1. amorphous SiO2 with 4.1 OH per nm², reaction Ru(C6H6)(chd) → Ru(C6H6)* + chd (Ru(C6H6)(chd) = (benzene)(1,3-cyclohexadiene)ruthenium) at a full inhibitor layer of bis(dimethylamino)dimethylsilane (bound by SiMe2(NMe2)2 + H* → SiC4H12N* + C2H7N; 2.1 per nm²), 1.45 nm² cell, gas at 10 Pa: transition-state theory on HSE06-D3(BJ)//r2SCAN+rVV10 (remark: not checked against measurements; from a constrained structure, not a true saddle; includes a rearrangement of the surface; one patch of a glass that a learned potential made; the constraint may raise the top; the products lie above the transition state; the slab has a lower form; with estimated vibrations) log₁₀ of the net reaction rate per surface site (s⁻¹) at 150 °C, side reactions ignored -38.0, log₁₀ of the net reaction rate per surface site (s⁻¹) at 250 °C, side reactions ignored -30.0, log₁₀ of the net reaction rate per surface site (s⁻¹) at 350 °C, side reactions ignored -24.9